Computed values

Formula, System, Theory, Remark, Result
"InGaZnO4 (amorphous, low density, 5.24 g/cm³)", "Ga atom (bonded to 4 O; 3.80 Å from the defect) at an O vacancy holding one H (charge +1; as H on metal; the missing O was bonded to 1 In, 1 Ga and 1 Zn; nearest metals In at 2.1 Å, Zn at 2.4 Å, Ga at 3.3 Å, In at 3.5 Å and Zn at 3.7 Å)", DFT-r2SCAN, "such values missed their lab check; a learned potential made the glass; includes a lasting rearrangement of the glass; the sign means little, as η is near 1", quadrupole coupling C_Q of ⁷¹Ga -13.0 MHz; field-gradient asymmetry η 0.93
am-Ga2O3, "Ga atom (bonded to 4 O at 1.77 to 1.87 Å), quenched sample no. 4, free of defects", HSE06 on r2SCAN geometries, such values missed their lab check; a learned potential made the glass, quadrupole coupling C_Q of ⁷¹Ga -26.7 MHz